{"formula": "amorphous InGaZnO4 quenched at 270 K/ps", "case": "In atom (bonded to 6 O; 3.19 Å from the defect) at interstitial H (charge +1; as a hydroxyl; nearest metals In at 2.6 Å, In at 2.7 Å, In at 2.8 Å, Ga at 2.8 Å and Zn at 2.9 Å)", "xc": "LAK on r2SCAN geometries", "remark": "such values missed their lab check, which had only other elements; a learned potential made the glass; includes a lasting rearrangement of the glass", "indium-115 quadrupolar coupling C_Q [MHz]": 166}